crystal & space group & case & functional & volume [Å³ per atom] \\
\hline
rhombohedral Sc4AuNi2Zn & #166 & - & DFT (r2SCAN) & 17.3 \\
monoclinic SrPb5Te6 & #12 & ε_biax = +1.5% in the (001) plane & hybrid DFT (HSE06) & 35.7 \\
LaAsO4 & I41/amd & - & MACE-MPA-0 (machine-learned potential) & 15.4 \\
orthorhombic Ag2SnSe3 & #36 & - & DFT (PBEsol) & 27.0 \\